{"compound": "a-InGaZnO (In:Ga:Zn = 2:3:1)", "system": "Ga atom (bonded to 5 O; 3.92 Å from the defect) at interstitial H (charge +1; as a hydroxyl; nearest metals Ga at 2.4 Å, Ga at 2.5 Å, Ga at 2.6 Å, In at 2.8 Å and Zn at 2.8 Å)", "method": "HSE06 on r2SCAN geometries", "remark": "such values missed their lab check; a learned potential made the glass", "C_Q(⁷¹Ga) [MHz]": -23.9}
{"compound": "adsorbate-free CoO(100)", "system": "reaction CoCl2(CO)2* + 2 H* (on O) → Co vacancy holding 2 H + CoCl2(CO)2(g) at a top Co atom (originally bonded to 5 O), 1.42 nm² surface cell", "method": "rev-vdW-DF2//r2SCAN+rVV10", "remark": "not checked against measurements; a state is an ion pair, not a neutral adsorbed molecule; a state may be metastable; a structure isn't fully relaxed; another spin state is close in energy; its electronic state is in doubt", "desorption energy (E_des) of the etch product [eV]": 3.13}
{"compound": "a-InGaZnO (In:Ga:Zn = 3:1:1)", "system": "O atom (bonded to 3 In; 2.80 Å from the defect) at an O vacancy (charge +2; the missing O was bonded to 4 In; nearest metals In at 2.2 Å, In at 2.4 Å, In at 2.5 Å, In at 2.8 Å and Zn at 3.3 Å)", "method": "LAK on r2SCAN geometries", "remark": "such values missed their lab check; a learned potential made the glass; includes a lasting rearrangement of the glass", "¹⁷O quadrupole coupling C_Q (eQV_zz/h) [MHz]": 4.28}
{"compound": "amorphous SiOₓ with x = 1.5 (modelled as Si44O66)", "system": "one HF molecule, at one cell's bottleneck, in a ring of 8 Si and 7 O atoms, centred 1.81 Å from the nearest atom of the undisturbed glass, closest contact H to O 1.68 Å", "method": "r2SCAN on r2SCAN+rVV10 geometries", "remark": "not checked against measurements; the glass is a bond-switching model", "E_a for permeation (highest transition state on the easiest route through the glass vs. the free gas) [eV]": 0.60, "percolation barrier for diffusion through the glass, measured from the deepest site [eV]": 1.05}